Pt3Te5Se (R3, no. 146), neutral Se on the Te site (site 1 of 3), 36-atom supercell, elemental reference states by DFT-PBE -> energy of formation 0.07 eV